First-principles data

Co solute at the fcc Ir Σ3 (112)[11̄0] STGB, solute concentration per unit boundary area: 1.38 nm⁻² by RPBE (remark: the same calculation in r2SCAN missed its lab check) -> segregation energy at the most stable site, relative to the most stable site in bulk Ir (negative = bound) -0.10 eV